Mg2PBr (P3m1, No. 156) by SevenNet-l3i5 (machine-learned potential) → lowest Γ-point phonon frequency excluding acoustic modes (imaginary reported as negative) 67.66 cm^-1
HfZrSn2S8 (C2/m, No. 12), under uniaxial strain of +0.5% in the [010] direction by HSE06@PBE → computed minimum direct band gap 1.179 eV